{"compound": "BaOs4Sb12", "space_group": "Im-3", "system": "neutral Sb vacancy, 34-atom cell, from the pure elements", "method": "r²SCAN", "E_form [eV]": 2.64}
{"compound": "Hf2ZrV2Se10", "space_group": "C2/m", "system": "sheet, 1 layer", "method": "r2SCAN+rVV10", "total magnetic moment per atom [μB/atom]": 0.16}
{"compound": "tetragonal CaMn4Ge6(001)", "space_group": "I-42m, #121", "system": "13.1 Å thick layer", "method": "HSEsol", "total magnetic moment per atom [μB/atom]": 1.03}
{"compound": "trigonal YAuIn", "space_group": "P31m, #157", "system": "neutral In antisite on the Y site, 27-atom supercell, referenced to the pure elements", "method": "r2SCAN+SOC", "remark": "doubtful: it includes the strain energy of another functional's geometry", "E_form [eV]": 2.12}
{"compound": "tetragonal NbRu2Cu", "space_group": "P4/mmm, #123", "system": "neutral Cu antisite on the Nb site, 32-atom supercell, referenced to the pure elements", "method": "r2SCAN+SOC", "E_form [eV]": 2.40}
{"compound": "cubic Ba2UMnO6", "space_group": "Fm-3m, #225", "system": "Ta atom occupying a U lattice site, site fraction 1/4", "method": "HSE", "remark": "doubtful: it includes the strain energy of another functional's geometry", "energy of substitution [eV]": 2.02}
{"compound": "orthorhombic LaZr2Sn(001)", "space_group": "Cmcm, #63", "system": "8.8 Å thick layer", "method": "r²SCAN", "density of electronic states g(E) within roughly 0.2 eV on either side of the Fermi level [states/eV per atom]": 1.290}
{"compound": "tetragonal Ti6CBi2", "space_group": "I4/mmm, #139", "method": "HSE", "remark": "doubtful: the average over energy may be far from the value at the Fermi level itself, and can even change the other way", "density of electronic states g(E) within roughly 0.2 eV on either side of the Fermi level [states/eV per atom]": 0.764}
{"compound": "trigonal Pt5SSe9", "space_group": "P3m1, #156", "system": "neutral vacant Se site (site 2 of 9), 60-atom host supercell", "method": "r2SCAN+D3(BJ)", "density of electronic states g(E) within roughly 0.4 eV on either side of the Fermi level [states/eV per atom]": 0.221}
{"compound": "Ga5AlP2As4", "space_group": "Pmm2", "system": "neutral P vacancy (site 1 of 2), 24-atom cell", "method": "r²SCAN", "mean outward relaxation of the nearest neighbours around the defect [Å]": -0.104, "max. displacement of host atoms [Å]": 0.908}
{"compound": "orthorhombic MgHg2Se3(100)", "space_group": "Imm2, #44", "system": "10.8 Å thick layer", "method": "r²SCAN", "surface energy per unit area [J m-2]": 0.30}
{"compound": "Rh4Cu", "space_group": "I4/m", "method": "HISS", "computed band-gap energy [eV]": 0.00}